DFT results

Tc4ZrLu in No. 186
functional: r²SCAN
density: 10.53 g/cm³
cohesive energy: 6.16 eV/atom
states at Fermi level: 0.98 per eV per atom